DFT results

[DFT-r2SCAN] Nb2PtPd9 intermetallic (space group P4/mmm, #123), neutral platinum on the niobium site, relative to the pure elements, supercell of 24 atoms (remark: doubtful): formation energy = 1.45 eV
[DFT-r2SCAN] beryllium gallium aluminum telluride BeGaAlTe4 (space group I-4, #82), neutral aluminum on the gallium site, relative to the pure elements, supercell of 35 atoms: formation energy = -0.36 eV
[MS2] Ge (space group P42/mnm), neutral Ge vacancy (site 2 of 2), 48-atom cell, from the pure elements (remark: doubtful: it includes the strain energy of another functional's geometry): formation energy = 3.21 eV
[DFT-HSE06] ScPd2AgGa2 intermetallic (space group P-3m1, #164), neutral palladium on the silver site, relative to the pure elements, supercell of 36 atoms (remark: doubtful: it includes the strain energy of another functional's geometry): formation energy = -1.38 eV
[DFT-PBEsol] molybdenum(VI) oxide (space group P1, #1), neutral oxygen monovacancy (site 12 of 12), Mo-rich case, periodic cell with 32 atoms: formation energy = -0.12 eV
[DFT-PBEsol] Ca6Au5Cu intermetallic (space group C2/m, #12), neutral copper on the calcium site (next to 6 Au and 2 Cu), relative to the pure elements, supercell of 36 atoms: formation energy = 1.28 eV
[N12] MgAg5Zn (space group P4/mmm), neutral Mg interstitial, 28-atom cell, from the pure elements: formation energy = -0.89 eV
[MACE-MPA-0 (machine-learned potential)] Sc5Ir3 intermetallic (space group P63/mcm, #193), neutral scandium on the iridium site, Sc-rich case, periodic cell with 32 atoms: formation energy = 1.08 eV
[DFT-r2SCAN] ScHfZn2 intermetallic (space group P4/mmm, #123), neutral scandium on the zinc site, relative to the pure elements, supercell of 32 atoms: formation energy = 1.81 eV
[DFT-HSE06] Ba2S2Te2Zr (space group I4/mmm, #139), neutral helium interstitial, relative to the pure elements, supercell of 35 atoms: formation energy = 0.59 eV
[TM] Y2Pd3RhGe4 (space group P-4m2), neutral Pd vacancy (5-fold site), 40-atom cell, from the pure elements (remark: doubtful: it includes the strain energy of another functional's geometry): formation energy = 1.54 eV
[DFT-r2SCAN] CrAl (space group Fd-3m), neutral Cr-on-Al antisite, 32-atom cell, Cr-rich (remark: doubtful): formation energy = -0.13 eV
[DFT-HSE06] IrAg2CuAl4 intermetallic (space group P3m1, #156), neutral silver on the aluminum site (next to 3 Ir), relative to the pure elements, supercell of 32 atoms (remark: doubtful: it includes the strain energy of another functional's geometry): formation energy = 2.15 eV
[DFT (LDA)] As6Ga7P (space group R3m, #160), neutral gallium on the arsenic site (site 6 of 6), relative to the pure elements, supercell of 42 atoms (remark: doubtful: it includes the strain energy of another functional's geometry): formation energy = 1.94 eV
[PET-OMat-S (machine-learned potential)] SSnTe (space group R3m, #160), neutral sulfur monovacancy (site 2 of 2), relative to the pure elements, supercell of 24 atoms: formation energy = 0.80 eV
[DFT-PBEsol] barium copper selenide BaCu4Se3 (space group Cmcm, #63), neutral barium monovacancy, relative to the pure elements, supercell of 32 atoms: formation energy = 4.43 eV
[DFT-PBEsol] Sc2Co3Pt (space group P63/mmc), neutral Sc vacancy, 36-atom cell, from the pure elements: formation energy = 3.07 eV
[rVV10] bismuth monoiodide (space group P-1, #2), neutral iodine monovacancy (site 3 of 4), Bi-rich case, periodic cell with 32 atoms: formation energy = 1.30 eV
[r²SCAN+SOC] ordered AlAs0.25Sb0.75 (space group I-42m, #121), neutral arsenic self-interstitial, relative to the pure elements, supercell of 32 atoms (remark: doubtful: it includes the strain energy of another functional's geometry): formation energy = 2.70 eV
[DFT-HSE06] yttrium manganese germanide YMn2Ge2 (space group I4/mmm, #139), neutral yttrium self-interstitial, relative to the pure elements, supercell of 25 atoms (remark: doubtful: it includes the strain energy of another functional's geometry): formation energy = 6.03 eV
[DFT-HSE06] La4Au2Ag3 intermetallic (space group P-3m1, #164), neutral silver monovacancy (11-fold site), relative to the pure elements, supercell of 36 atoms (remark: doubtful: it includes the strain energy of another functional's geometry): formation energy = 0.45 eV
[DFT-r2SCAN] CoNi3Cu2Al6 intermetallic (space group Amm2, #38), neutral nickel monovacancy (site 1 of 3), relative to the pure elements, supercell of 24 atoms: formation energy = 1.27 eV
[DFT-PBEsol] zirconium palladium antimonide Zr3Pd4Sb4 (space group I-42m, #121), neutral zirconium monovacancy (site 1 of 2), relative to the pure elements, supercell of 33 atoms: formation energy = 4.08 eV
[SevenNet-l3i5 (machine-learned potential)] titanium ruthenium boride Ti2RuB2 (space group P4/mbm, #127), neutral titanium monovacancy, relative to the pure elements, supercell of 30 atoms: formation energy = 4.10 eV